formula  symmetry  system  theory  result
TiMoN2  Pmm2  +1% biaxial strain in the (100) plane  PBEsol  E_strained − E_unstrained 4.303 meV atom⁻¹; mean in-plane stress σ_∥ (positive = tensile) 7.315 GPa
WZr2SiO8  R3m  +1.5% uniaxial strain parallel to [0001]  MACE-MPA-0 (machine-learned potential)  E_strained − E_unstrained 0.860 meV atom⁻¹; σ_uniaxial (tensile > 0) 0.710 GPa